Calculated properties

| compound | case | theory | remark | molecular adsorption energy (negative if bound) [eV] |
|---|---|---|---|---|
| O-terminated TiN(111) with 1 ML O on the sites of the next N layer and H on 1/3 of the O atoms | bis(ethylcyclopentadienyl)ruthenium adsorbed on a full inhibitor layer of trimethoxy(propyl)silane (bound by Si(nPr)(OMe)3 + H* → SiC5H13O2* + CH4O; 1.8 per nm²), less one molecule per cell,, slab cell with a surface area of 1.62 nm² | r2SCAN+rVV10 | not checked against measurements | -1.45 |
| clean (110) surface of tungsten | bis(ethylcyclopentadienyl)ruthenium adsorbed on a full inhibitor layer of butanethiol (bound by BuSH → C4H9S* + ½ H2; 6.1 per nm²), less one molecule per cell,, slab cell with a surface area of 1.48 nm² | r2SCAN+rVV10 | not checked against measurements; the reference layer relaxed to a lower form | -0.59 |
| amorphous SiO2 with 4.1 OH/nm² | HfCl4 adsorbed on a full inhibitor layer of phenylphosphonic acid (bound by PhPO3H2 + OH* → PC6H6O3* + H2O; 3.4 per nm²), less one molecule per cell,, slab cell with a surface area of 1.45 nm² | rev-vdW-DF2//r2SCAN+rVV10 | not checked against measurements; one patch of a glass that a learned potential made; the slab has a lower form | -1.65 |
| amorphous HfO2 with 6.7 OH per nm² | (cyclopentadienyl)tris(dimethylamido)zirconium adsorbed on a full inhibitor layer of (dimethylamino)trimethylsilane (bound by SiMe3(NMe2) + H* → SiC3H9* + C2H7N; 2.5 per nm²), 1.19 nm² cell | rev-vdW-DF2//r2SCAN+rVV10 | not checked against measurements; one patch of a glass that a learned potential made | -0.67 |